DFT results

vacancy-ordered double perovskite Rb2PtCl6 (Fm-3m), on the lattice of Cs2PtCl6 | DFT-PBEsol | modulus of rigidity (Hill average): 5.06 GPa | Young's modulus (Voigt–Reuss–Hill average): 12.21 GPa | c11: 13.34 GPa | c12: 3.71 GPa | c44: 5.23 GPa
AgAl5 (P2/m) | MACE-MPA-0 (machine-learned potential) | modulus of rigidity (Hill average): 21.89 GPa | Young's modulus (Voigt–Reuss–Hill average): 60.29 GPa | νH: 0.377 | longitudinal wave velocity of the polycrystalline aggregate: 5.234 km s⁻¹ | polycrystalline shear wave velocity: 2.326 km s⁻¹ | Debye temperature ΘD from the average sound velocity: 306.3 K